Calculated properties

When Na₂ZnSe₂ (space group Ibam) is calculated with DFT (r2SCAN), the electron effective mass for density of states calculations is 0.22 m0, the effective conduction band density of states (300 K) is 2.5e+18 cm^-3, the energy separation to the next conduction band is 1.23 eV, the hole effective mass mp* is 1.4 m0, the valence band DOS mass is 2.3 m0 and the valence band effective density of states Nv at 300 K is 9e+19 cm^-3.
We ran DFT (r2SCAN) on La2O2(SO4) (space group C2/c) and found that its electron effective mass for density of states calculations is 1.8 m0, its effective conduction band density of states (300 K) is 6.1e+19 cm^-3, its energy separation to the next conduction band is 0.08 eV, its hole effective mass mp* is 3.2 m0, its valence band DOS mass is 12 m0 and its valence band effective density of states Nv at 300 K is 1e+21 cm^-3.
We ran r²SCAN+rVV10 on C₂₀H₁₄ClNO₄ (space group P1̄) and found that its electron effective mass for density of states calculations is 9.1 m0, its effective conduction band density of states (300 K) is 6.9e+20 cm^-3, its energy separation to the next conduction band is 0.00 eV, its hole effective mass mp* is 13 m0, its valence band DOS mass is 8.2 m0 and its valence band effective density of states Nv at 300 K is 5.9e+20 cm^-3.
When nickel(II) chromate (space group C2/m) is calculated with r²SCAN+U, the electron effective mass for density of states calculations is 4.4 m0, the effective conduction band density of states (300 K) is 2.3e+20 cm^-3, the ΔE to next CB (same spin) is 0.04 eV, the energy offset to the CBM of the other spin channel is 0.02 eV, the hole effective mass mp* is 5.0 m0 and the valence band DOS mass is 4.1 m0.
We ran r²SCAN+rVV10 on C5H3AgBrNO3S (space group C2/c) and found that its electron effective mass for density of states calculations is 2.4 m0, its effective conduction band density of states (300 K) is 9.2e+19 cm^-3, its energy separation to the next conduction band is 0.00 eV, its hole effective mass mp* is 14 m0, its valence band DOS mass is 12 m0 and its valence band effective density of states Nv at 300 K is 1e+21 cm^-3.
When K₂TcN₃ (space group Cmcm) is calculated with DFT (r2SCAN), the electron effective mass for density of states calculations is 1.5 m0, the effective conduction band density of states (300 K) is 4.5e+19 cm^-3, the energy separation to the next conduction band is 1.80 eV, the hole effective mass mp* is 8.9 m0, the valence band DOS mass is 13 m0 and the valence band effective density of states Nv at 300 K is 1.1e+21 cm^-3.
When Cs₂SnICl₃ (space group I4mm) is calculated with r²SCAN+rVV10, the electron effective mass for density of states calculations is 0.84 m0, the effective conduction band density of states (300 K) is 1.9e+19 cm^-3, the energy separation to the next conduction band is 0.00 eV, the hole effective mass mp* is 0.24 m0, the valence band DOS mass is 0.81 m0 and the valence band effective density of states Nv at 300 K is 1.8e+19 cm^-3.
When calcium thioaluminate (space group Cccm) is calculated with DFT (r2SCAN), the electron effective mass for density of states calculations is 1.0 m0, the effective conduction band density of states (300 K) is 2.5e+19 cm^-3, the energy separation to the next conduction band is 0.36 eV, the hole effective mass mp* is 0.91 m0, the valence band DOS mass is 2.2 m0 and the valence band effective density of states Nv at 300 K is 8.4e+19 cm^-3.
When Rb₃MgCd₂F₉ (space group P3̄m1) is calculated with DFT (r2SCAN), the electron effective mass for density of states calculations is 0.51 m0, the effective conduction band density of states (300 K) is 9.1e+18 cm^-3, the energy separation to the next conduction band is 2.51 eV, the hole effective mass mp* is 5.5 m0, the valence band DOS mass is 17 m0 and the valence band effective density of states Nv at 300 K is 1.8e+21 cm^-3.
We ran r²SCAN+rVV10 on RbLiPbCl₄ (space group P2₁/m) and found that its electron effective mass for density of states calculations is 3.3 m0, its effective conduction band density of states (300 K) is 1.5e+20 cm^-3, its energy separation to the next conduction band is 0.01 eV, its hole effective mass mp* is 2.8 m0, its valence band DOS mass is 4.6 m0 and its valence band effective density of states Nv at 300 K is 2.4e+20 cm^-3.
When C14H18 (space group P21/c) is calculated with r²SCAN+rVV10, the electron effective mass for density of states calculations is 1.7 m0, the effective conduction band density of states (300 K) is 5.4e+19 cm^-3, the energy separation to the next conduction band is 0.08 eV, the hole effective mass mp* is 6.5 m0, the valence band DOS mass is 9.1 m0 and the valence band effective density of states Nv at 300 K is 6.9e+20 cm^-3.
When CsSrAsCl₆ (space group P312) is calculated with r²SCAN+rVV10, the electron effective mass for density of states calculations is 2.7 m0, the effective conduction band density of states (300 K) is 1.1e+20 cm^-3, the energy separation to the next conduction band is 0.19 eV, the hole effective mass mp* is 15 m0, the valence band DOS mass is 14 m0 and the valence band effective density of states Nv at 300 K is 1.3e+21 cm^-3.
We ran r²SCAN+rVV10 on HgBeTe₂ (space group P4̄m2) and found that its electron effective mass for density of states calculations is 0.26 m0, its effective conduction band density of states (300 K) is 3.4e+18 cm^-3, its energy separation to the next conduction band is 1.46 eV, its hole effective mass mp* is 0.39 m0, its valence band DOS mass is 0.82 m0 and its valence band effective density of states Nv at 300 K is 1.9e+19 cm^-3.
When C11H12Cl2 (space group P-1) is calculated with r²SCAN+rVV10, the electron effective mass for density of states calculations is 9.2 m0, the effective conduction band density of states (300 K) is 7e+20 cm^-3, the energy separation to the next conduction band is 0.11 eV, the hole effective mass mp* is 7.7 m0, the valence band DOS mass is 8.6 m0 and the valence band effective density of states Nv at 300 K is 6.3e+20 cm^-3.
When RbNa2NiO2 (space group I4/mmm) is calculated with DFT (r2SCAN), the electron effective mass for density of states calculations is 18 m0, the effective conduction band density of states (300 K) is 1.9e+21 cm^-3, the ΔE to next CB (same spin) is 0.75 eV, the hole effective mass mp* is 9.3 m0, the valence band DOS mass is 7.8 m0 and the valence band effective density of states Nv at 300 K is 5.5e+20 cm^-3.
We ran r²SCAN+rVV10 on K₂Y₂SnS₆ (space group C2/m) and found that its electron effective mass for density of states calculations is 1.7 m0, its effective conduction band density of states (300 K) is 5.8e+19 cm^-3, its energy separation to the next conduction band is 1.64 eV, its hole effective mass mp* is 1.3 m0, its valence band DOS mass is 2.5 m0 and its valence band effective density of states Nv at 300 K is 9.9e+19 cm^-3.
When GdBiO2I2 (space group P4mm) is calculated with r²SCAN+rVV10, the electron effective mass for density of states calculations is 0.29 m0, the effective conduction band density of states (300 K) is 3.9e+18 cm^-3, the ΔE to next CB (same spin) is 1.01 eV, the hole effective mass mp* is 0.72 m0, the valence band DOS mass is 3.4 m0 and the valence band effective density of states Nv at 300 K is 1.6e+20 cm^-3.
When C12H12AgN3O3S (space group P-1) is calculated with r²SCAN+rVV10, the electron effective mass for density of states calculations is 9.2 m0, the effective conduction band density of states (300 K) is 7e+20 cm^-3, the energy separation to the next conduction band is 0.01 eV, the valence band DOS mass is 16 m0, the valence band effective density of states Nv at 300 K is 1.6e+21 cm^-3 and the ΔE(VB1–VB2) is 0.00 eV.
When Rb₂NiMnBr₆ (space group Fm3̄m) is calculated with r²SCAN+U+rVV10, the electron effective mass for density of states calculations is 1.2 m0, the effective conduction band density of states (300 K) is 3.1e+19 cm^-3, the ΔE to next CB (same spin) is 0.83 eV, the energy offset to the CBM of the other spin channel is 1.65 eV, the hole effective mass mp* is 1.3 m0 and the valence band DOS mass is 5.5 m0.
When Sr₂InSbS₅ (space group Cmc2₁) is calculated with r²SCAN+rVV10, the electron effective mass for density of states calculations is 1.1 m0, the effective conduction band density of states (300 K) is 3.1e+19 cm^-3, the energy separation to the next conduction band is 0.00 eV, the hole effective mass mp* is 0.65 m0, the valence band DOS mass is 1.1 m0 and the valence band effective density of states Nv at 300 K is 2.8e+19 cm^-3.
When Ba₂PtHfO₆ (space group Fm3̄m) is calculated with DFT (r2SCAN), the electron effective mass for density of states calculations is 4.5 m0, the effective conduction band density of states (300 K) is 2.4e+20 cm^-3, the energy separation to the next conduction band is 0.00 eV, the hole effective mass mp* is 2.6 m0, the valence band DOS mass is 11 m0 and the valence band effective density of states Nv at 300 K is 9.4e+20 cm^-3.
When Lu₅Ru₂O₁₂ (space group C2/m) is calculated with DFT (r2SCAN), the electron effective mass for density of states calculations is 9.6 m0, the effective conduction band density of states (300 K) is 7.4e+20 cm^-3, the ΔE to next CB (same spin) is 0.01 eV, the hole effective mass mp* is 13 m0, the valence band DOS mass is 9.4 m0 and the valence band effective density of states Nv at 300 K is 7.2e+20 cm^-3.
We ran r²SCAN+rVV10 on Ni(H₂PO₂)₂·6H₂O (space group C2/c) and found that its electron effective mass for density of states calculations is 1.9 m0, its effective conduction band density of states (300 K) is 6.4e+19 cm^-3, its ΔE to next CB (same spin) is 0.00 eV, its energy offset to the CBM of the other spin channel is 1.30 eV, its valence band DOS mass is 24 m0 and its valence band effective density of states Nv at 300 K is 2.9e+21 cm^-3.
When phosphoryl nitride (space group Cc) is calculated with DFT (r2SCAN), the electron effective mass for density of states calculations is 0.84 m0, the effective conduction band density of states (300 K) is 1.9e+19 cm^-3, the energy separation to the next conduction band is 0.45 eV, the hole effective mass mp* is 2.6 m0, the valence band DOS mass is 5.4 m0 and the valence band effective density of states Nv at 300 K is 3.1e+20 cm^-3.